Calculated properties

amorphous In-Ga-Zn oxide (In:Ga:Zn = 2:1:1), nearest metal to an H on metal at an O vacancy holding two H (charge 0)
functional: LAK ΔSCF on r2SCAN geometries
remark: not checked against measurements; a learned potential made the glass; some sites include a lasting rearrangement of the glass
In 3d core-level binding energy shift relative to the In average in the defect-free film (maximum over 5 sites where the atom is In): 0.64 eV
1σ of the In 3d CLS (N = 5 sites with In as that atom): 0.21 eV

amorphous In-Ga-Zn oxide (In:Ga:Zn = 1:2:1), In atom (neighbours O at 2.07, 2.08, 2.28 and 2.40 Å; H at 1.81 Å; nearest metal Ga at 3.05 Å; 1.81 Å from the defect) at an O vacancy holding one H (charge +1; as H on metal; the missing O was bonded to 3 In and 1 Ga; nearest metals In at 1.9 Å, In at 2.5 Å, In at 2.6 Å, Ga at 2.7 Å and Zn at 3.0 Å)
functional: LAK ΔSCF on r2SCAN geometries
remark: not checked against measurements; a learned potential made the glass; includes a lasting rearrangement of the glass; without the cell's charged background, about 0.2 eV higher per unit of positive charge
In 3d core-level shift (CLS) from the mean In binding energy in the pristine film: 0.23 eV

amorphous In-Ga-Zn-O (In:Ga:Zn = 4:1:1), In atom (with a share of the trapped electrons; neighbours O at 2.21, 2.28, 2.32, 2.33 and 2.36 Å; nearest metal Ga at 3.23 Å; 1.97 Å from the defect) at an O vacancy (charge 0; the missing O was bonded to 3 In and 1 Zn; nearest metals In at 1.9 Å, In at 2.0 Å, In at 2.4 Å, Zn at 2.7 Å and Ga at 3.6 Å)
functional: LAK ΔSCF on r2SCAN geometries
remark: not checked against measurements; a learned potential made the glass; it may ionize in a larger cell
In 3d core-level shift (CLS) from the mean In binding energy in the pristine film: -0.45 eV

indium zinc oxide (amorphous, 1 In per 5 Zn), In atom (neighbours O at 2.04, 2.10, 2.17 and 2.33 Å; H at 1.80 and 2.35 Å; nearest metal Zn at 2.98 Å; 1.8 Å from the defect) at an O vacancy holding two H (charge 0; as two H on metals; the missing O was bonded to 3 In; nearest metals In at 2.0 Å, In at 2.3 Å, In at 2.8 Å, Zn at 3.5 Å and Zn at 3.6 Å)
functional: LAK ΔSCF on r2SCAN geometries
remark: not checked against measurements; a learned potential made the glass
In 3d core-level shift (CLS) from the mean In binding energy in the pristine film: -0.03 eV

amorphous Al2O3 on amorphous InGaZnO4, In atom (bonded to 5 O at 2.05 to 2.32 Å; 6.9 Å into the amorphous InGaZnO4 from the interface) in a stack
functional: HSE06 ΔSCF
remark: atoms' shifts narrowly missed their lab check; one small model of the interface
In 3d BE shift (reference: mean peak position inside the amorphous InGaZnO₄ film): -0.03 eV

amorphous In-Ga-Zn oxide (In:Ga:Zn = 10:1:1), In atom (with a share of the trapped electrons; neighbours O at 2.10, 2.13, 2.16 and 2.35 Å; nearest metal In at 2.83 Å; 3.87 Å from the defect) at interstitial H (charge -1; as a hydroxyl; nearest metals Ga at 2.4 Å, In at 2.8 Å, In at 3.0 Å, In at 3.1 Å and In at 3.1 Å)
functional: HSE06 ΔSCF on r2SCAN geometries
remark: not checked against measurements; a learned potential made the glass; metals trap two of the electrons, and in HSE06 such forms are almost never as stable as charge +1; includes a lasting rearrangement of the glass; without the cell's charged background, about 0.2 eV higher per unit of positive charge
In 3d core-level shift (CLS) from the mean In binding energy in the pristine film: -0.15 eV

amorphous In-Ga-Zn oxide (In:Ga:Zn = 2:1:2), In atom (neighbours O at 2.12, 2.13, 2.16, 2.22, 2.24 and 2.35 Å; nearest metal Ga at 3.14 Å), defect-free, quenched sample 2
functional: HSE06 ΔSCF on r2SCAN geometries
remark: not checked against measurements; a learned potential made the glass
In 3d core-level shift (CLS) from the mean In binding energy in the pristine film: 0.07 eV

amorphous SiO₂ film on amorphous InGaZnO₄, In atom (bonded to 5 O at 2.02 to 2.26 Å; 0.7 Å into the amorphous SiO2 from the interface) in a stack
functional: r2SCAN ΔSCF on HSE06 geometries
remark: atoms' shifts narrowly missed their lab check; one small model of the interface; includes this model's interface dipole
In 3d BE shift (reference: mean peak position inside the amorphous InGaZnO₄ film): 0.63 eV

amorphous In-Ga-Zn oxide (In:Ga:Zn = 1:1:2), In atom (neighbours O at 2.10, 2.14, 2.19, 2.20, 2.22 and 2.30 Å; nearest metal Zn at 2.96 Å), defect-free, quenched sample 1
functional: LAK ΔSCF on r2SCAN geometries
remark: not checked against measurements; a learned potential made the glass
In 3d core-level shift (CLS) from the mean In binding energy in the pristine film: -0.32 eV

amorphous In-Ga-Zn oxide (In:Ga:Zn = 2:1:3), In atom (with a share of the trapped electrons; neighbours O at 2.07, 2.19, 2.24 and 2.34 Å; nearest metal In at 2.98 Å; 3.42 Å from the defect) at an O vacancy holding one H (charge -1; as H on metal; the missing O was bonded to 2 In and 1 Zn; nearest metals Zn at 1.8 Å, In at 2.1 Å, In at 2.3 Å, In at 3.3 Å and In at 3.4 Å)
functional: LAK ΔSCF on r2SCAN geometries
remark: not checked against measurements; a learned potential made the glass; metals trap two of the electrons, and in HSE06 such forms are almost never as stable as charge +1; includes a lasting rearrangement of the glass; without the cell's charged background, about 0.2 eV higher per unit of positive charge
In 3d core-level shift (CLS) from the mean In binding energy in the pristine film: -0.42 eV

indium gallium oxide (amorphous, 1 In per 5 Ga), In atom (neighbours O at 2.08, 2.09, 2.13, 2.18 and 2.20 Å; nearest metal Ga at 2.88 Å; 2.38 Å from the defect) at an O vacancy (charge +2; the missing O was bonded to 1 In and 2 Ga; nearest metals Ga at 2.0 Å, In at 2.4 Å, Ga at 2.5 Å, Ga at 3.4 Å and Ga at 3.7 Å)
functional: r2SCAN ΔSCF
remark: not checked against measurements; a learned potential made the glass; the structure isn't a minimum in HSE06; includes a lasting rearrangement of the glass; without the cell's charged background, about 0.2 eV higher per unit of positive charge
In 3d core-level shift (CLS) from the mean In binding energy in the pristine film: 0.63 eV

zinc blende indium monophosphide in F4̄3m, #216, indium–phosphorus divacancy (V_In–V_P), charge -2, atom: In with 3 P at 2.61 to 2.67 Å and 1 In at 3.15 Å, 2.1 Å from the defect
functional: PBEsol ΔSCF on r2SCAN geometries
remark: such values missed their lab check, which had only other elements; one k-point can split like atoms by about 0.3 eV
change in indium 3d binding energy from its perfect-crystal value: -0.45 eV